1. Th₄AgAs₃ [Pm3̄m]: r²SCAN+rVV10 net magnetic moment μ 0.00 μB per atom
2. CaSn(CO3)2 [P-1]: r2SCAN E_compound − E_competing phases 82 meV/atom
3. SiSO₄ [P1]: r²SCAN+rVV10 computed minimum vertical gap between the valence and conduction bands 1.26 eV
4. CaCrSi [P4/nmm], double counting: fixed, bands: r2scan, kelvin: 600: r²SCAN+DMFT at 600 K with a fixed double counting, paramagnetic computed paramagnetic-phase band gap from dynamical mean-field theory 0.0 eV, largest DMFT instantaneous on-site magnetic moment (z component) 3.41 Bohr magnetons
5. Mg₃W₂H₁₈ [R3̄c]: r²SCANh net magnetic moment μ 0.00 μB per atom
6. Ga₂Al₄O₇ [P3̄]: r2SCAN E_f -2.63 eV atom⁻¹
7. BaNiC [I4/mmm]: r2SCAN ρ 5.44 g cm⁻³, E_compound − E_competing phases 127 meV/atom, cohesive energy (E_coh) 4.76 eV atom⁻¹, DOS(E_F) 0.10 per eV per atom
8. Mn3Si [Pm-3n]: OFR2 E_f -0.25 eV atom⁻¹; vs experiment: Mn3Si (Fm-3m): formation enthalpy -136.8 kJ/mol, or -0.35451 eV/atom
9. Ba₂Zn₅Mn₂As₂Te₄Se₂ [P4̄m2]: r²SCAN+rVV10 atomic volume 26.2 Å3/atom
10. Ni₂RhIn₃ [Cmmm]: linear response in r²SCAN λ_ep (r2SCAN) 0.26
11. Nd₂Cu₂O₅ [Pbam]: HSE06 (remark: 4f levels left out) computed energy band gap 3.19 eV
12. Ni₂MnGeO₆ [R3]: r²SCAN+U net magnetic moment μ 0.10 μB per atom
13. Ba3ZrO5 [P2/c]: r2SCAN atomic volume 18.1 Å3/atom
14. Mg₂SbI [I4̄2d]: r²SCAN+rVV10 net magnetic moment μ 0.00 μB per atom
15. Cu₃Ge [P6₃/mmc]: r2SCAN atomic volume 12.4 Å3/atom
16. TaVCrB2 [I4/m]: r2SCAN ρ 9.72 g cm⁻³, E_compound − E_competing phases 58 meV/atom, cohesive energy (E_coh) 6.37 eV atom⁻¹, DOS(E_F) 0.26 per eV per atom
17. LiHgPb2 [Cmmm]: r2SCAN net magnetic moment μ 0.00 μB per atom
18. Li₂(OH)Cl [Pnma], (101) facet: r2SCAN surface energy 0.28 J/m2
19. TaCoSi₂ [Pnma]: r2SCAN ρ 9.60 g cm⁻³, E_compound − E_competing phases 35 meV/atom, cohesive energy (E_coh) 6.03 eV atom⁻¹, DOS(E_F) 0.44 per eV per atom
20. Gd2NF3 [Ibam]: r2SCAN ρ 6.90 g cm⁻³, E_compound − E_competing phases 70 meV/atom, cohesive energy (E_coh) 6.05 eV atom⁻¹
21. Ca3LaSb3 [R3c]: r²SCAN+rVV10 ρ 4.78 g cm⁻³, E_compound − E_competing phases -16 meV/atom, cohesive energy (E_coh) 4.06 eV atom⁻¹
22. BaFe₂S₄ [I422]: r2SCAN max. atomic moment 3.30 Bohr magnetons, magnetic polarization J 0.00 T
23. Mn₄AgAl₃ [P4/mmm]: PBEsol E_f -0.21 eV atom⁻¹
24. Hf2Fe17 [P63/mmc]: r2SCAN bulk elastic modulus 158 GPa